First-principles data

## the aqueous cleavage of the Si-N bond of SiF3-NHSiH3 (a cluster model of silicon nitride) by HF2⁻, 3 further explicit waters, etchant at 1 mol/L, associative path
PBE0-D3(BJ)/SMD//B3LYP-D4 results
remark: this method missed its lab check; in ωB97M-V/SMD it lies below a neighboring minimum, so is no barrier from that side
ΔG(separated reactants → TS2) at 25 °C (H transfer): -9.5 kJ mol⁻¹